| compound | space group | experimental value | theory | result |
|---|---|---|---|---|
| Bi2CdO2Se2 | P42/nmc, No. 137 | - | r2SCAN shifted to the HSE06 gap | ordinary index no at 589 nm (E ⊥ c) 3.52; refractive index along the c axis at 589 nm 3.09 |
| TiBr2 | P63mc, No. 186 | TiBr2 (CdI2 type, P-3m1): density 4.66 g/cm³ (X-ray diffraction) | r2SCAN+U+rVV10 | energy above the convex hull 0.0 meV per atom; density ρ 4.21 g/cc |